Simulation summary

Q: What does r²SCAN + spin-orbit coupling + Boltzmann transport with a constant mean free path give for L12 Pt3Zn (Pm-3m, cubic) (DFT-r2SCAN optimised crystal structure) (remark: the same calculation in r2SCAN missed its lab check)?
A: The ordinary weak-field Hall coefficient at 295 K (negative if electron-like) is 0.032 ×10⁻¹⁰ m³/C.